OH-terminated amorphous SiO2 (4.1 OH nm⁻²), reaction [C2H3O2]* + Mo(cht)(CO)3 → [C2H3O2]Mo(cht)(CO)2* + CO (Mo(cht)(CO)3 = tricarbonyl(cycloheptatriene)molybdenum) at a full inhibitor layer of acetic acid (bound by AcOH + OH* → C2H3O2* + H2O; 3.4 per nm²), less one molecule per cell,, 1.45 nm² cell, gas at 10 Pa by transition-state theory on r2SCAN+rVV10 (remark: not checked against measurements; an unconfirmed saddle; one patch of a glass that a learned potential made; the slab has a lower form; with estimated vibrations) -> activation energy of the reaction from the adsorbed state, from the local Arrhenius slope at 250 °C 1.61 eV, log10 of the pre-exponential factor for the reaction from the adsorbed state in s⁻¹ at 250 °C 13.1, log10 of the first-order rate constant for reaction of the adsorbed species, in s⁻¹, at 250 °C -2.4, base-10 logarithm of the reverse rate coefficient in s⁻¹ at 250 °C 9.9, log10 of the reactive uptake coefficient at 250 °C -13.9
clean W(110), reaction Ti(NMe2)4 → C8H23N4Ti* + H* (by C-H scission; Ti(NMe2)4 = tetrakis(dimethylamido)titanium), 1.13 nm² cell, gas at 10 Pa by transition-state theory on r2SCAN+rVV10 (remark: this method missed its lab check on sticking probabilities) -> activation energy of the reaction from the adsorbed state, from the local Arrhenius slope at 250 °C 0.26 eV, log10 of the pre-exponential factor for the reaction from the adsorbed state in s⁻¹ at 250 °C 13.1, log10 of the first-order rate constant for reaction of the adsorbed species, in s⁻¹, at 250 °C 10.6, base-10 logarithm of the reverse rate coefficient in s⁻¹ at 250 °C -0.5, log10 of the reactive uptake coefficient at 250 °C 0.0
clean Cu(111), reaction Hf(NO3)4 → HfN4O12* (with its ring open) at a full inhibitor layer of acetylacetone (enol) (bound by Hacac → C5H7O2* + ½ H2; 2.7 per nm²), 1.48 nm² cell, gas at 10 Pa by transition-state theory on optB88-vdW//r2SCAN+rVV10 (remark: not checked against measurements; the inhibitors move aside, over an unknown barrier; with estimated vibrations) -> activation energy of the reaction from the adsorbed state, from the local Arrhenius slope at 250 °C 0.12 eV, log10 of the first-order rate constant for reaction of the adsorbed species, in s⁻¹, at 250 °C 11.9, base-10 logarithm of the reverse rate coefficient in s⁻¹ at 250 °C -1.1, log10 of the reactive uptake coefficient at 250 °C 0.0
clean Ru(0001), reaction Ru(EtCp)2 → C14H17Ru* + H* (by C-H scission; Ru(EtCp)2 = bis(ethylcyclopentadienyl)ruthenium) at a full inhibitor layer of isopropanol (bound by iPrOH → C3H7O* + ½ H2; 3.8 per nm²), less one molecule per cell,, 1.57 nm² cell, gas at 10 Pa by transition-state theory on r2SCAN+rVV10 (remark: not checked against measurements; a lower path may exist; the inhibitors move aside, over an unknown barrier; the top may be a constrained point on the way into the layer; with estimated vibrations) -> activation energy of the reaction from the adsorbed state, from the local Arrhenius slope at 250 °C 1.48 eV, log10 of the pre-exponential factor for the reaction from the adsorbed state in s⁻¹ at 250 °C 13.1, log10 of the first-order rate constant for reaction of the adsorbed species, in s⁻¹, at 250 °C -1.2, base-10 logarithm of the reverse rate coefficient in s⁻¹ at 250 °C 6.8, log10 of the reactive uptake coefficient at 250 °C -8.5
bare TiN(100), reaction H2 → H* + H* (on the surface's metal atoms), 1.16 nm² cell, gas at 10 Pa by transition-state theory on optB88-vdW//r2SCAN+rVV10 (remark: r2SCAN+rVV10 missed its lab check on barriers) -> activation energy of the reaction from the adsorbed state, from the local Arrhenius slope at 250 °C 1.14 eV, log10 of the first-order rate constant for reaction of the adsorbed species, in s⁻¹, at 250 °C 1.3, base-10 logarithm of the reverse rate coefficient in s⁻¹ at 250 °C 7.7, log10 of the reactive uptake coefficient at 250 °C -12.5
OH-terminated amorphous HfO2 (6.7 OH nm⁻²), reaction benzaldehyde → benzaldehyde* (bound by its C and its O), 1.19 nm² cell, gas at 10 Pa by transition-state theory on optB88-vdW//r2SCAN+rVV10 (remark: r2SCAN+rVV10 missed its lab check on sticking probabilities; one patch of a glass that a learned potential made) -> activation energy of the reaction from the adsorbed state, from the local Arrhenius slope at 250 °C 0.59 eV, log10 of the first-order rate constant for reaction of the adsorbed species, in s⁻¹, at 250 °C 6.6, log10 of the one-way (forward) rate per site in s⁻¹ at 250 °C, with no reverse reaction 4.3
OH-terminated amorphous Al2O3 (7.2 OH nm⁻²), reaction [C6H5S]* + MoO2Cl2 → Cl* + [C6H5S]MoO2Cl at a full inhibitor layer of benzenethiol (bound by PhSH + OH* → C6H5S* + H2O; 2.7 per nm²), 1.11 nm² cell, gas at 10 Pa by transition-state theory on HSE06-D3(BJ)//r2SCAN+rVV10 (remark: not checked against measurements; from a constrained structure, not a true saddle; one patch of a glass that a learned potential made; the slab has a lower form; with estimated vibrations) -> activation energy of the reaction from the adsorbed state, from the local Arrhenius slope at 400 °C 0.33 eV, log10 of the first-order rate constant for reaction of the adsorbed species, in s⁻¹, at 400 °C 10.8, base-10 logarithm of the reverse rate coefficient in s⁻¹ at 400 °C 8.6, log10 of the reactive uptake coefficient at 400 °C 0.0
amorphous Si3N4, surface groups: 4.3 NH2/nm² + 4.3 NH/nm², reaction butanal → C4H8O* (in which the surface's Si-N bond parts), 1.16 nm² cell, gas at 10 Pa by transition-state theory on rev-vdW-DF2//r2SCAN+rVV10 (remark: this method missed its lab check on sticking probabilities; its edge-sharing tetrahedra may be unusually reactive; one patch of a glass that a learned potential made; the slab has a lower form) -> activation energy of the reaction from the adsorbed state, from the local Arrhenius slope at 250 °C 0.75 eV, log10 of the first-order rate constant for reaction of the adsorbed species, in s⁻¹, at 250 °C 3.9, base-10 logarithm of the reverse rate coefficient in s⁻¹ at 250 °C -1.9, log10 of the one-way (forward) rate per site in s⁻¹ at 250 °C, with no reverse reaction -3.7
clean Mo(110), reaction Ru(dmpd)2 → C14H21Ru* + H* (by C-H scission; Ru(dmpd)2 = bis(2,4-dimethylpentadienyl)ruthenium), 1.12 nm² cell, gas at 10 Pa by transition-state theory on optB88-vdW//r2SCAN+rVV10 (remark: r2SCAN+rVV10 missed its lab check on sticking probabilities; the adsorbed molecule has a nearly broken bond) -> activation energy of the reaction from the adsorbed state, from the local Arrhenius slope at 250 °C 0.21 eV, log10 of the first-order rate constant for reaction of the adsorbed species, in s⁻¹, at 250 °C 11.2
native copper oxide modeled as Cu2O(100) with 5.6 bridging OH nm⁻², reaction O-H* + Ru(PhEt)(Et-chd) → O-Ru(PhEt)(Et-chd·H)* (Ru(PhEt)(Et-chd) = (1-ethyl-1,4-cyclohexadiene)(ethylbenzene)ruthenium), 1.43 nm² cell, gas at 10 Pa by transition-state theory on r2SCAN+rVV10 (remark: this method missed its lab check on sticking probabilities; a lower path may exist; crowded by its periodic images) -> activation energy of the reaction from the adsorbed state, from the local Arrhenius slope at 250 °C 1.61 eV, log10 of the pre-exponential factor for the reaction from the adsorbed state in s⁻¹ at 250 °C 12.6, log10 of the first-order rate constant for reaction of the adsorbed species, in s⁻¹, at 250 °C -3.0, log10 of the one-way (forward) rate per site in s⁻¹ at 250 °C, with no reverse reaction -6.9
a-Si2N2O surface with 1.7 NH2 nm⁻², 3.4 OH nm⁻² and 3.4 NH nm⁻², reaction O-H* + MoF6 → O-MoF5* + HF, 1.18 nm² cell, gas at 10 Pa by transition-state theory on r2SCAN+rVV10 (remark: this method missed its lab check on sticking probabilities; includes a surface proton's move; its edge-sharing tetrahedra may be unusually reactive; one patch of a glass that a learned potential made; the slab has a lower form) -> activation energy of the reaction from the adsorbed state, from the local Arrhenius slope at 250 °C 0.66 eV, log10 of the pre-exponential factor for the reaction from the adsorbed state in s⁻¹ at 250 °C 13.1, log10 of the first-order rate constant for reaction of the adsorbed species, in s⁻¹, at 250 °C 6.7
OH-terminated amorphous Ta2O5 (4.7 OH nm⁻²), reaction O-H* + Ru(tmm)(CO)3 → O-Ru(CO)3(tmm·H)* (Ru(tmm)(CO)3 = tricarbonyl(trimethylenemethane)ruthenium) at a full inhibitor layer of acetylacetone (enol) (bound by Hacac + OH* → C5H7O2* + H2O; 3.1 per nm²), 1.27 nm² cell, gas at 10 Pa by transition-state theory on ωB97M-V//r2SCAN+rVV10 (remark: not checked against measurements; one patch of a glass that a learned potential made; the slab has a lower form; with estimated vibrations) -> activation energy of the reaction from the adsorbed state, from the local Arrhenius slope at 250 °C 1.85 eV, log10 of the first-order rate constant for reaction of the adsorbed species, in s⁻¹, at 250 °C -4.9, base-10 logarithm of the reverse rate coefficient in s⁻¹ at 250 °C 2.5, log10 of the one-way (forward) rate per site in s⁻¹ at 250 °C, with no reverse reaction -11.9
4H-SiC(0001), with one OH on each top Si atom, reaction O-H* + RuO4 → O-RuO3(OH)*, 0.98 nm² cell, gas at 10 Pa by transition-state theory on r2SCAN+rVV10 (remark: this method missed its lab check on sticking probabilities; a higher saddle may lie on the way; an electron probably moves on adsorption; on the hexagonally stacked one of this polytype's two terraces; the path was followed in a higher electronic state) -> activation energy of the reaction from the adsorbed state, from the local Arrhenius slope at 250 °C 1.28 eV, log10 of the pre-exponential factor for the reaction from the adsorbed state in s⁻¹ at 250 °C 11.6, log10 of the first-order rate constant for reaction of the adsorbed species, in s⁻¹, at 250 °C -0.7, log10 of the one-way (forward) rate per site in s⁻¹ at 250 °C, with no reverse reaction -8.9